DFT results

crystal & symmetry & functional & result \\
\hline
PtN₂Se₂ & #12 & r2SCAN+rVV10 & n(Pt 5d) per atom summed over filled states 8.4; mean energy of the filled platinum 5d states measured from the valence band edge -3.50 eV; n(N 2p) per atom summed over filled states 3.0; mean energy of the filled nitrogen 2p states measured from the valence band edge -6.25 eV; n(Se 4p) per atom summed over filled states 4.3; mean energy of the filled selenium 4p states measured from the valence band edge -2.72 eV \\
MnPaSeS2 & P21/m & r2SCAN shifted to the HSE06 gap & nb(589 nm) 2.29; index of refraction at 589 nm along a principal axis tilted 33° from a 3.15; index of refraction at 589 nm for light polarized 54° from the c-axis 3.34 \\